Simulation summary

With r2SCAN meta-GGA, we obtain for a neutral C vacancy (next to 6 Ta) in WTaC in P3̄m1 (48-atom simulation cell, with respect to the elemental phases) a formation energy of 3.4 eV.